{"compound": "fcc iridium", "space_group": "Fm-3m, cubic", "system": "substitutional Mn dopant (MnIr), 1/27 substitution", "method": "PET-OMat-S (machine-learned potential)", "ΔE_sub [eV]": -0.70}
{"compound": "MgAlB4", "space_group": "Immm, orthorhombic", "system": "Ga-on-Al substitution (GaAl), 1/4 substitution", "method": "MACE-MPA-0 (machine-learned potential)", "ΔE_sub [eV]": 1.61}
{"compound": "In3GaSe3S", "space_group": "P3m1", "system": "Pb substituting for Ga, 1 in 4", "method": "PET-OMat-S+D3(BJ) (machine-learned potential)", "ΔE_sub [eV]": 1.09}
{"compound": "GeSiO4", "space_group": "P-421m, tetragonal", "system": "Sb-on-Si substitution (SbSi), 1/4 substitution", "method": "PBEsol", "remark": "doubtful: it includes the strain energy of another functional's geometry", "ΔE_sub [eV]": 6.62}
{"compound": "Ga2TeSe", "space_group": "R3m, rhombohedral", "system": "As-on-Te substitution (AsTe), -1% biaxial strain in the (0001) plane (indexed on the ordered cell), 1 in 7", "method": "optB88-vdW", "remark": "doubtful: it includes the strain energy of another functional's geometry", "ΔE_sub [eV]": 0.63}
{"compound": "Ge3Bi2Te6", "space_group": "Cm, monoclinic", "system": "In-on-Ge substitution (InGe) (site 2 of 3), 1/9 substitution", "method": "LDA", "remark": "doubtful: it includes the strain energy of another functional's geometry", "ΔE_sub [eV]": -0.38}
{"compound": "Si5Ge4Sn", "space_group": "Imm2, orthorhombic", "system": "C-on-Ge substitution (CGe) (next to 4 Ge), 1/20 substitution", "method": "PBE", "ΔE_sub [eV]": 2.11}
{"compound": "B2 IrAl", "system": "Fe-on-Al substitution (FeAl), 1/16 substitution", "method": "SCAN", "remark": "doubtful: it includes the strain energy of another functional's geometry", "ΔE_sub [eV]": 1.89}
{"compound": "ZrSnSe4", "space_group": "P2/m", "system": "In substituting for Sn, 1 in 4", "method": "MACE-MPA-0 (machine-learned potential)", "remark": "doubtful: it includes the strain energy of another functional's geometry", "ΔE_sub [eV]": 0.23}
{"compound": "Hg4STe3", "space_group": "I-42m, tetragonal", "system": "I-on-S substitution (IS), 1/4 substitution", "method": "PET-OMAD-S (machine-learned potential)", "ΔE_sub [eV]": -0.38}
{"compound": "In2GaAl2As5", "space_group": "Cm, monoclinic", "system": "Se-on-As substitution (SeAs) (next to 1 Al and 3 In), 1/15 substitution", "method": "MACE-MPA-0+D3(BJ) (machine-learned potential)", "ΔE_sub [eV]": -0.37}
{"compound": "HfZrSi2O8", "space_group": "I-4m2, tetragonal", "system": "Al-on-Si substitution (AlSi) (site 2 of 2), 1/6 substitution", "method": "LDA", "remark": "doubtful: it includes the strain energy of another functional's geometry", "ΔE_sub [eV]": 2.90}
{"compound": "RhCo", "space_group": "R-3m, rhombohedral", "system": "Cu-on-Co substitution (CuCo), 1/16 substitution", "method": "PBEsol", "ΔE_sub [eV]": 0.10}
{"compound": "TaWS3Se", "space_group": "P3m1, trigonal", "system": "P-on-Se substitution (PSe), 1/4 substitution", "method": "PET-OMAD-S (machine-learned potential)", "remark": "doubtful: it includes the strain energy of another functional's geometry", "ΔE_sub [eV]": 0.92}
{"compound": "WMoN2", "space_group": "P3m1, trigonal", "system": "Nb-on-W substitution (NbW) (site 2 of 2), 1/8 substitution", "method": "PBE", "ΔE_sub [eV]": -1.77}
{"compound": "Mo2S3Te", "space_group": "P3m1, trigonal", "system": "Re-on-Mo substitution (ReMo) (next to 6 S), 1/8 substitution", "method": "r2SCAN+rVV10", "remark": "doubtful: it includes the strain energy of another functional's geometry", "ΔE_sub [eV]": 1.87}
{"compound": "magnesium silver antimonide", "space_group": "I-4m2, tetragonal", "system": "Te-on-Sb substitution (TeSb), (001)-oriented, in-plane biaxial strain of +1.2%, 1 of 8 sites doped", "method": "PBE+D3(BJ)", "remark": "doubtful: it includes the strain energy of another functional's geometry", "ΔE_sub [eV]": 0.06}
{"compound": "FeCoB", "space_group": "Fmmm, orthorhombic", "system": "Zn-on-Fe substitution (ZnFe), 1/12 substitution", "method": "PET-OMat-S (machine-learned potential)", "ΔE_sub [eV]": 1.07}
{"compound": "TiSi2C3", "space_group": "P3m1, trigonal", "system": "Zr-on-Ti substitution (ZrTi) (site 1 of 2), 1/8 substitution", "method": "PBE", "remark": "doubtful: it includes the strain energy of another functional's geometry", "ΔE_sub [eV]": 0.62}
{"compound": "GaAl3O6", "space_group": "R3, rhombohedral", "system": "Sn-on-Al substitution (SnAl) (site 3 of 3), 1/12 substitution", "method": "PBEsol", "remark": "doubtful: it includes the strain energy of another functional's geometry", "ΔE_sub [eV]": 7.20}
{"compound": "diamond cubic Si", "space_group": "Fd-3m", "system": "Al substituting for Si, 1 in 54", "method": "PBE", "remark": "doubtful", "ΔE_sub [eV]": 0.92}
{"compound": "SrMg2FeH8", "space_group": "P-3m1, trigonal", "system": "Bi-on-Mg substitution (BiMg), 1/6 substitution", "method": "SevenNet-l3i5 (machine-learned potential)", "ΔE_sub [eV]": 2.26}
{"compound": "Al3InGa2N6", "space_group": "P1, triclinic", "system": "Mn-on-Al substitution (MnAl) (site 2 of 3), 1/9 substitution", "method": "r2SCAN+rVV10", "remark": "doubtful: it includes the strain energy of another functional's geometry", "ΔE_sub [eV]": 3.14}
{"compound": "CuCrSnS4", "space_group": "Imma, orthorhombic", "system": "Ga-on-Sn substitution (GaSn), 1/4 substitution", "method": "PET-OMat-S (machine-learned potential)", "ΔE_sub [eV]": -0.13}
{"compound": "Bi4S3Se3", "space_group": "Pm, monoclinic", "system": "In-on-Bi substitution (InBi) (site 7 of 8), 1/16 substitution", "method": "PET-OMat-S (machine-learned potential)", "remark": "doubtful: it includes the strain energy of another functional's geometry", "ΔE_sub [eV]": 0.02}
{"compound": "Al4Se3S", "space_group": "P3m1, trigonal", "system": "Cl-on-S substitution (ClS), 1/4 substitution", "method": "PBE+D3(BJ)", "ΔE_sub [eV]": 0.94}
{"compound": "CrTi2ZrN4", "space_group": "P1, triclinic", "system": "Ru-on-Ti substitution (RuTi) (site 2 of 2), 1/8 substitution", "method": "PBEsol", "ΔE_sub [eV]": 4.57}
{"compound": "Al2PAs", "space_group": "P-4m2", "system": "O substituting for P, 1 in 8", "method": "PBE", "remark": "doubtful", "ΔE_sub [eV]": -0.96}
{"compound": "Ti8N5", "space_group": "P-4m2, tetragonal", "system": "C-on-N substitution (CN) (site 2 of 4), 1/10 substitution", "method": "r2SCAN", "ΔE_sub [eV]": 1.94}
{"compound": "Ga2SeS", "space_group": "P63mc, hexagonal", "system": "P-on-S substitution (PS), (0001)-oriented, in-plane biaxial strain of -1.5%, 1 of 8 sites doped", "method": "PET-OMat-S+D3(BJ) (machine-learned potential)", "ΔE_sub [eV]": 1.66}
{"compound": "antifluorite lithium selenide", "system": "As-on-Se substitution (AsSe), 1/16 substitution", "method": "SevenNet-0 (machine-learned potential)", "ΔE_sub [eV]": 1.95}
{"compound": "Ge4Si3C3", "space_group": "Cm, monoclinic", "system": "Al-on-Ge substitution (AlGe) (site 3 of 4), 1/12 substitution", "method": "PBEsol", "ΔE_sub [eV]": -1.01}